DFT results

We ran vdW-DF2 on HCOOH on clean Ti(0001) (coverage 0.84 per nm², reacted: split into CHO2 (on Ti) and H (on Ti), 1 O-H bond opened) (remark: the same calculation in r2SCAN+rVV10 missed its lab check; other products may be lower) and found that its reactive chemisorption energy, gas-phase reference (negative = exothermic) is -4.96 eV.

When WO2Cl2 adsorbed on the W-precovered (18.5 nm⁻²), Si-terminated (112) surface of tetragonal WSi2 (in-plane cell area 1.24 nm²) is calculated with RPBE//rev-vdW-DF2 (remark: the same calculation in rev-vdW-DF2 missed its lab check on clean surfaces; the surface itself rearranges; an adsorbed state may be short-lived; it may split as it lands; the layer is metastable), the energy of adsorption (negative = exothermic) is -6.25 eV.

We ran DFT-r2SCAN on cleavage through a sheet of Nb on Rh sites in the (111) plane of Rh (Fm-3m) (niobium sheet concentration 4.0/nm², equivalent to 1 in every 4 primitive planar cells, neutral supercell, split at an interlayer distance of 2.19 Å) (remark: not checked against measurements; r2SCAN probably overstates the clean faces' magnetism) and found that its relaxed W_sep (total for the two surfaces) is 4.76 J m-2.

We ran HSE06 on r2SCAN geometries on an O atom (bonded to 2 In and 2 Zn; 3.77 Å from the defect) at an O vacancy (charge 0; the missing O was bonded to 4 In; nearest metals In at 1.4 Å, In at 2.0 Å, In at 2.4 Å, In at 2.8 Å and Zn at 3.7 Å) in amorphous In-Zn mixed oxide with a molar In-to-Zn ratio of 2:1 (remark: such values missed their lab check; a learned potential made the glass) and found that its C_Q (e²qQ/h) of ¹⁷O is -1.99 MHz.

When the gas-phase dissociation Mo(vtms)(CO)5 → Mo(vtms)(CO)4 + CO (vtms: vinyltrimethylsilane) is calculated with B2GP-PLYP-D3(BJ)//ωB97X-D3(BJ) (remark: not checked against measurements; a structure keeps a stray imaginary mode), the energy required to break the bond at T = 0 K is 1.26 eV.

We ran DFT-HSE06 on Ir_Al in α-Al2O3 (R-3c) (charge +3, spin 3/2, about C3 symmetry, nucleus: O with 1 Ir at 1.87 Å and 3 Al at 1.93 to 2.12 Å, 1.87 Å from the atom with the most spin, mean of 3 alike) and found that its l = 1 component of the spin population in the atom's PAW sphere is 0.237 electrons.

When the band of the C-C stretch of CH3 bonded to C (mixed with the rock of CH3 bonded to C; the higher in wavenumber of 2 such; 2 modes per cell) at the reacting site after the step O-H* + O-Hf(NEtMe)3* → (O)2Hf(NEtMe)2* + HNEtMe (earlier: Hf(NEtMe)4 binds at O-H and loses NEtMe as HNEtMe) on amorphous SiO2 with 4.1 OH per nm² (1.5 nm² cell) is calculated with r2SCAN+rVV10 (remark: such values missed their lab check in r2SCAN+rVV10; one small patch, and a learned potential made the glass; the product may have lower forms), the intensity-weighted centroid of the harmonic frequencies is 1074 cm^-1.

When a single H_Co defect in the first atomic layer of CoSi2(110) (Co/Si termination) (H sitting off-center within the vacancy, E_f of the vacancy included) is calculated with RPBE on rescaled rev-vdW-DF2 geometries (remark: the same calculation in rev-vdW-DF2 missed its lab check on pure metals), the substitution energy of H for Co, H from gaseous ½ H2, Co returned to ferromagnetic solid Co is 1.24 eV and the segregation energy ΔE_seg referenced to a like site 3.8 Å beneath the surface (negative values favour this site) is -1.25 eV.

We ran RPBE//rev-vdW-DF2 on the CCCHCHCHCO* fragmentation step giving CHCHCHCC* + CO* on an Ir(100) slab and found that its energy barrier for the surface reaction from the adsorbed initial state is 0.10 eV.

We ran HSE06 ΔSCF on r2SCAN geometries on an O atom (neighbours Ga at 1.84 Å (which has 4 O), Zn at 1.99 Å (3 O), In at 2.14 Å (5 O); 2.62 Å from the defect) at an O vacancy with one H 2.3 Å away (charge -1; as H on metal; the missing O was bonded to 2 In and 1 Zn; the metals nearest to the vacant site are In at 1.6 Å, In at 1.8 Å, Zn at 2.3 Å, Zn at 2.8 Å and Zn at 3.3 Å) in amorphous In-Ga-Zn-O (In:Ga:Zn = 2:1:2) (remark: not checked against measurements; a learned potential made the glass; metals trap two of the electrons, and in HSE06 such forms are almost never as stable as charge +1; without the cell's charged background, about 0.2 eV higher per unit of positive charge) and found that its O 1s chemical shift in binding energy, referenced to the average of all O sites in the defect-free film is -0.17 eV.

When an O atom (neighbours Ga at 1.92 Å (which has 5 O), In at 2.04 Å (5 O), In at 2.13 Å (5 O)) in amorphous In-Ga mixed oxide with a molar In-to-Ga ratio of 2:1 (sample 3, generated by quenching, no defect introduced, smeared by 1 eV, energy axis anchored to the peak position measured for ZnO) is calculated with r2SCAN with half a core hole (remark: such values missed their lab check; a learned potential made the glass), the 5th peak energy in O K-XANES (of 5 peaks) is 546.6 eV.

We ran r2SCAN+rVV10 on the band of the symmetric N-H stretch of weakly hydrogen-bonded NH2 bonded to Al (2 modes per cell) at the reacting site after the step N-H* + N-Hf(NH2)3* → (N)2Hf(NH2)2* + NH3 (earlier: HfCl4 binds at N-H and loses Cl as HCl, then NH3 replaces the grafted group's Cl with NH2, releasing HCl (three times)) on AlN(10-10) passivated with one NH2 group on every outermost Al and one H atom on every outermost N (in-plane cell area of 0.9 nm²) (remark: the product may have lower forms) and found that its average bond length for the stretching mode is 1.012 Å, its k∥ (Cartesian, interatomic, along the bond) is 41.6 eV/Å² and its hydrogen-bonding distance r(H···N) is 2.43 Å.

When the Cu_i-C_O complex in baddeleyite-type HfO2 (charge 0, spin 1/2, on the O site with 4 Hf at a mean 2.20 Å, about C1 symmetry, nucleus: O with 4 Hf at 2.11 to 2.27 Å, 2.73 Å from the atom with the most spin) is calculated with DFT-HSE06, the isotropic ¹⁷O hyperfine constant A_iso is -8.16 MHz, the uniaxial hyperfine constant b of the oxygen-17 nucleus (A∥ = a + 2b) is -2.74 MHz, the ¹⁷O quadrupole coupling constant is 0.73 MHz, the ηQ is 0.68, the ∫(ρ↑ − ρ↓) dV over the atom's Voronoi cell is 0.017 electrons and the s contribution to the site's PAW-sphere spin magnetisation is 0.001 electrons.

When a Zn atom (with a share of the trapped electrons; neighbours O at 1.94, 2.00 and 2.03 Å; nearest metal Zn at 2.45 Å; 1.77 Å from the defect) at an O vacancy (charge 0; the missing O was bonded to 4 Zn; nearest metals Zn at 1.6 Å, Zn at 1.8 Å, Zn at 1.8 Å, Zn at 2.9 Å and Zn at 3.1 Å) in amorphous In-Ga-Zn-O (In:Ga:Zn = 1:3:6) is calculated with HSE06 on r2SCAN geometries (remark: such values missed their lab check; a learned potential made the glass), the ⁶⁷Zn NQCC (C_Q) is 19.7 MHz and the asymmetry parameter η of the electric field gradient tensor is 0.19.

When Pt on Mg's site in MgO (Fm-3m) (charge -1, spin 1/2, about D4h symmetry, nucleus: Pt with 6 O at 2.24 to 2.45 Å, part of the defect and with the most spin) is calculated with DD-PBE0 on HSE06 geometries (remark: transition-metal guests' couplings missed their lab check; the orbital term is left out, and may be large), the axial component (A∥ − A_iso)/2 of the ¹⁹⁵Pt hyperfine tensor is -291 MHz.

When the etch step (*Ge)GeH2Cl + HF(g) + H2O(g) → *GeH + GeH2ClF(g) + H2O(g) (HF breaking the last Ge-Ge back bond, with H2O as the proton's relay) on H-covered Ge(111) with one adatom bound to each topmost Ge (simulation cell of 1.25 nm²) is calculated with r2SCAN+rVV10, the length of the newly formed Ge–H bond in the product is 1.54 Å.